{"compound": "WCr3", "system": "(110) film, about 8 Å thick, with Fe for the outermost Cr", "method": "GGA-PBEsol", "net magnetic moment μ [Bohr magnetons per atom]": 0.76}
{"compound": "Mn3Co", "space_group": "P63/mmc", "system": "(0001) surface, 5.8 Å film", "method": "r²SCAN", "calculated Eg [eV]": 0.00}
{"compound": "MnPdS2", "space_group": "R-3m", "system": "(10-10) surface, 5.4 Å film", "method": "GGA-PBEsol", "net magnetic moment μ [Bohr magnetons per atom]": 0.49}
{"compound": "Cu3Pt(100) slab", "space_group": "I4/mmm", "system": "9.3 Å slab", "method": "HSE", "work function φ [eV]": 4.72}
{"compound": "BeCs2O2(010) slab", "space_group": "C2/m", "system": "5.9 Å slab", "method": "HSEsol", "E_vac − E_CBM [eV]": 0.76}
{"compound": "CaO2Zn(10-10) slab", "space_group": "P3_121", "system": "15.7 Å slab", "method": "HISS", "calculated Eg^dir [eV]": 4.484}
{"compound": "H6IrNaPb", "space_group": "F-43m", "method": "HISS", "calculated maximum bandgap in the neighbourhood of the Fermi energy [eV]": 3.329, "calculated energy gap between occupied and unoccupied states [eV]": 3.329}
{"compound": "CuInSc", "space_group": "P6_3/mmc", "system": "hafnium-for-scandium substitution, substituted fraction x = 1/12", "method": "r²SCAN+SOC", "remark": "doubtful: it includes the strain energy of another functional's geometry", "ΔE_sub [eV]": 0.67}
{"compound": "Ag4CoSc5(110) slab", "space_group": "P4/mmm", "system": "9.2 Å slab", "method": "r²SCAN", "mean distance to the closest neighbouring atom [Å]": 2.781, "vertical distance between the film's topmost and bottommost nuclei [Å]": 7.437, "separation of the closest pair of atoms [Å]": 2.545}
{"compound": "AgHS(110) slab", "space_group": "Ama2", "system": "10.8 Å slab", "method": "TPSS", "E_vac − E_CBM [eV]": 3.65}
{"compound": "Fe2Ni2PdPt2(100) slab", "space_group": "C2/m", "system": "8.1 Å slab", "method": "r²SCAN", "electronic DOS in a window of about ±0.2 eV centered on the Fermi energy [states/eV per atom]": 0.729, "spin polarisation in the vicinity of the Fermi level [%]": -62.43, "largest local spin magnetic moment μ_spin [Bohr magnetons]": 3.295}
{"compound": "BiCa2Pd2", "space_group": "C2/c", "method": "GGA-PBEsol", "bulk modulus [GPa]": 65}